Calculated properties

r²SCAN+rVV10 run on a free-standing (111) film of 5 cation layers cut from polar orthorhombic (Pca21) HfO2, polar axis c, with 1 × (NH2⁻ added on the positive face and H⁺ added on the negative face) per 45 Å² cell (remark: not checked against measurements) finished: σ_surf along the 7.11 Å cell vector (tension-positive convention) = 5.56 N/m, transverse surface stress (90° to the 7.11 Å cell axis, tensile > 0) = 2.68 N/m, abs. shear surface stress (along the 7.11 Å cell axis) = 0.03 N/m